First-principles data

Q: What does r2SCAN+rVV10 give for polar orthorhombic (Pca21) ZrO2 with La on 12.5% of the cation sites and Mo on 6.25% of the cation sites (stress-free, one quasi-random Zr26La4Mo2O64 cell)?
A: The average Born effective charge of La is 4.38 e, the average Born effective charge of Zr is 5.41 e, the average Born effective charge of Mo is 6.13 e and the average Born effective charge of O is -2.66 e.

Q: What does r2SCAN+rVV10 give for tetragonal (P42/nmc) ZrO2 with La on 12.5% of the cation sites and W on 6.25% of the cation sites (stress-free, one quasi-random Zr26La4W2O64 cell) (remark: the tetragonal cell is distorted, and is tetragonal only on average; the cell is held, and may deform if free)?
A: The average Born effective charge of La is 4.29 e, the average Born effective charge of Zr is 5.46 e, the average Born effective charge of W is 6.85 e and the average Born effective charge of O is -2.70 e.